First-principles data

compound & case & theory & remark & result \\
\hline
carbon on the oxygen site with added hydrogen near the interface of a-Al2O3 on a-InGaZn4O7 & 1.9 Å into the a-InGaZn4O7 from interface 1 & TASK & one site in one model; one charge is only metastable; the glass itself may hold the carrier; the passivant doesn't stay bonded at the defect; includes a wider rearrangement of the stack; an unsure charge correction; the same calculation in HSE06 missed its lab check & (+5/+4) charge transition level above the VBM of amorphous InGaZn4O7 2.58 eV \\
oxygen vacancy near the a-HfO2/a-InGaZn4O7 interface & 1.8 Å into the a-InGaZn4O7 from interface 1 & HISS & one site in one model; one charge is only metastable; the glass itself may hold the carrier; a lower structure may be missing; the same calculation in HSE06 missed its lab check & (+2/0) charge transition level above the VBM of amorphous InGaZn4O7 3.80 eV \\